Simulation summary

formula, case, functional, remark, result
Cu(hfac)(cod)* → Cu(cyclo[CH2CH2CHCHCH2CHCHCH])(hfac)* + H* on the Al-terminated θ-CuAl2(001) surface with 3.8 CH3 nm⁻² preadsorbed, "1.83 nm² cell, cod: 1,5-cyclooctadiene, hfac: hexafluoroacetylacetonate", RPBE//rev-vdW-DF2, the surface itself rearranges; the search may have missed a lower arrangement of the layer; the clean surface's value is doubtful, ΔE_TS relative to the clean surface (gas-phase reference for both) 1.20 eV
α-cristobalite SiO2(101) with a single-silanol density of 4.9 nm⁻², "gain peak (mostly the C-H stretch of CH bonded to two C and Hf) in the infrared difference spectrum (after less before, reacting groups only, field normal to the surface, 20 cm-1 line width) of the step O-H* + HfCp2Me2 → O-Hf(C5H5)2Me* + CH4, supercell cross-section 1.6 nm²", r²SCAN+rVV10, not checked against measurements; the product may have lower forms, "IR intensity increase ΔI per cell, as one line of the same peak height 2.7 km/mol"
interstitial boron impurity just beneath the (110) face of niobium, "1.6 × 10¹⁴ B atoms/cm², most stable position down to a depth of 2.15 Å", rev-vdW-DF2, this method missed its lab check on pure metals, absorption energy of B relative to BH3(g) − 3/2 H2(g) (negative = exothermic) -1.14 eV; energy relative to the adsorbed state B* -0.31 eV
F occupying the oxygen site in a-InGaZnO4, "mean of 4 sites, defect anion surrounded by 1 Ga and 1 Zn, Fermi energy at the conduction band edge, with respect to 1/2 F2 and 1/2 O2", HSE06, a learned potential made the glass; not checked against measurements; some sites trap no further electrons, "defect formation energy, q = +1 -0.83 eV"
amorphous ternary oxide containing indium and gallium in a mole ratio of 1 to 5, "O atom (bonded to 3 Ga at 1.81 to 1.95 Å), pristine, quenched model 3", HSE06 on r²SCAN geometries, such values missed their lab check; a learned potential made the glass, nuclear quadrupole coupling constant C_Q of ¹⁷O 5.99 MHz
"dangling bond on an In atom bonded to two P and one O, close to the interface of In-terminated InP(001) with Al2O3", "0.4 Å into the InP from interface 2, the lower cation-terminated (001) face of InP against Al2O3, total charge +1, reaction: In-H + H in a bond of the channel → bare In + H2", HISS, "one path at one site in one model; the atom ends bonded to another, not bare; the bonds that change differ from those named; not checked against measurements", "activation energy for the reverse reaction, E_a,r 1.64 eV"
amorphous ternary oxide containing indium and zinc in a mole ratio of 2 to 1, "O atom (bonded to 4 In; 3.02 Å from the defect) at an O vacancy holding one H (charge +1; as H on metal; the missing O was bonded to 4 In and 1 Zn; nearest metals Zn at 2.1 Å, In at 2.3 Å, In at 2.3 Å, In at 2.5 Å and In at 2.7 Å)", r2SCAN, such values missed their lab check; a learned potential made the glass, nuclear quadrupole coupling constant C_Q of ¹⁷O 3.05 MHz; EFG asymmetry parameter η 0.65
"aqueous conversion of [Bi(C2H3O2)2(H2O)5]⁺ (distorted dodecahedral, singlet, ligand bound by 3 carboxyl O) to [Bi(C2H3O2)2(H2O)4]⁺ (dodecahedral, singlet, ligand bound by 4 carboxyl O)", "balanced by liquid water; ligand, in any protonation state: acetate", LC-ωPBE-D3(BJ)/SMD//B3LYP-D4 with no outer waters, not checked against measurements, change in standard Gibbs free energy at 25 °C -17.1 kJ mol⁻¹